## CuC4N2H4Cl2, neutral Cl vacancy in a sheet, cell size N_atoms = 26
DFT (PBEsol) results
remark: doubtful
CBM depth below vacuum: 3.96 eV

## In4AlAs3Sb2 (Cm), (010) face, d_slab = 4.4 Å
HSE06 hybrid DFT results
CBM depth below vacuum: 3.48 eV

## CsScMnBr6 (P312), (11-20) face, d_slab = 10.2 Å
DFT (PBEsol) results
CBM depth below vacuum: 3.73 eV

## CuZnGaSe3 (Cm), (010) surface, 5.9 Å film
DFT-LDA results
CBM depth below vacuum: 4.23 eV

## LiTlHgTe2 (C2/m), (001) face, d_slab = 9.1 Å
r²SCAN+SOC results
CBM depth below vacuum: 3.52 eV

## Ga3AlN2P2 (R3m), (11-20) face, d_slab = 7.0 Å
DFT-LDA results
CBM depth below vacuum: 4.57 eV

## WMo2S5Te (Cm), isolated sheet, 1 ML
DFT (PBEsol) results
remark: doubtful
CBM depth below vacuum: 3.69 eV

## PbCdBr2I2 (C2/m), isolated sheet, 1 ML
PBEsol+D3(BJ) results
CBM depth below vacuum: 3.49 eV

## manganese disulfide, isolated sheet
mBEEF results
CBM depth below vacuum: 5.62 eV

## Ge2STe (P2_1/m), (110) face, d_slab = 6.6 Å
DFT (PBEsol) results
CBM depth below vacuum: 4.12 eV

## PbSn5Te6 (C2/m), (010) face, d_slab = 20.1 Å
SCAN+rVV10 results
CBM depth below vacuum: 4.35 eV

## Zr2Ni2GaSb (I-42d), (110) face, d_slab = 4.2 Å
HSE06 hybrid DFT results
CBM depth below vacuum: 3.59 eV